Q: What does HSE06 give for the O-site N dopant in amorphous InGaZnO (In/Ga/Zn = 10/1/1) (remark: a learned potential made the glass; not checked against measurements, and a related check on crystals missed)?
A: The site-to-site standard deviation of the +1/-1 thermodynamic transition level is 0.28 eV and the standard deviation over sites of the (+1/-1) transition level above the valence band maximum is 0.28 eV.

Task: estimate the r²SCAN result for N on O's site in amorphous In-Ga-Zn oxide (In:Ga:Zn = 2:3:1) (remark: a learned potential made the glass; not checked against measurements, and a related check on crystals missed).
Answer: site-to-site standard deviation of the +1/-1 thermodynamic transition level 0.25 eV and standard deviation over sites of the (+1/-1) transition level above the valence band maximum 0.24 eV

Task: estimate the HSE06 (relaxed in HSE06) result for N on O's site in amorphous In-Ga-Zn oxide (In:Ga:Zn = 5:1:3) (remark: a learned potential made the glass; not checked against measurements, and a related check on crystals missed).
Answer: site-to-site standard deviation of the +1/-1 thermodynamic transition level 0.27 eV, site-to-site standard deviation of the +1/0 thermodynamic transition level 0.35 eV, site-to-site standard deviation of the 0/-1 thermodynamic transition level 0.47 eV, standard deviation over sites of the (+1/-1) transition level above the valence band maximum 0.24 eV, standard deviation over sites of the (+1/0) transition level above the valence band maximum 0.31 eV and standard deviation over sites of the (0/-1) transition level above the valence band maximum 0.47 eV

Q: What does HSE06 (relaxed in HSE06) give for the O-site N dopant in amorphous InGaZnO (In/Ga/Zn = 2/2/1) (remark: a learned potential made the glass; not checked against measurements, and a related check on crystals missed)?
A: The site-to-site standard deviation of the +1/-1 thermodynamic transition level is 0.19 eV, the site-to-site standard deviation of the +1/0 thermodynamic transition level is 0.36 eV, the site-to-site standard deviation of the 0/-1 thermodynamic transition level is 0.33 eV, the standard deviation over sites of the (+1/-1) transition level above the valence band maximum is 0.22 eV, the standard deviation over sites of the (+1/0) transition level above the valence band maximum is 0.37 eV and the standard deviation over sites of the (0/-1) transition level above the valence band maximum is 0.37 eV.

Task: estimate the HSE06 (relaxed in HSE06) result for oxygen vacancy in amorphous mixed Ga–Zn oxide, metal ratio Ga:Zn = 1:5 (remark: a learned potential made the glass; not checked against measurements; the RPA puts such levels lower in energy).
Answer: site-to-site standard deviation of the +2/0 thermodynamic transition level 0.33 eV, site-to-site variation (standard deviation) of the +2/0 level, after any energetically favourable hop at each charge 0.28 eV and standard deviation over sites of the +2/0 transition level, both charges at one site 0.31 eV

Task: estimate the r²SCAN result for an O vacancy binding two H atoms in amorphous In-Ga-Zn-O (In:Ga:Zn = 2:1:3) (remark: a learned potential made the glass; not checked against measurements; the RPA puts such levels lower in energy).
Answer: site-to-site standard deviation of the +2/0 thermodynamic transition level 0.18 eV and site-to-site variation (standard deviation) of the +2/0 level, after any energetically favourable hop at each charge 0.19 eV

Task: estimate the r²SCAN result for chlorine incorporated in place of oxygen in a low-density amorphous InGaZnO4 network (mass density 4.75 g/cm³) (remark: a learned potential made the glass; not checked against measurements; some of its traps are shallow in r2SCAN, and may ionise in a larger cell).
Answer: site-to-site standard deviation of the +1/-1 thermodynamic transition level 0.20 eV

Q: What does HISS give for the O-site N dopant in amorphous InGaZnO (In/Ga/Zn = 1/2/1) (remark: a learned potential made the glass; not checked against measurements, and a related check on crystals missed; a single hole may be bound too weakly)?
A: The site-to-site standard deviation of the +1/0 thermodynamic transition level is 0.62 eV, the site-to-site standard deviation of the 0/-1 thermodynamic transition level is 0.44 eV, the standard deviation over sites of the (+1/0) transition level above the valence band maximum is 0.61 eV and the standard deviation over sites of the (0/-1) transition level above the valence band maximum is 0.47 eV.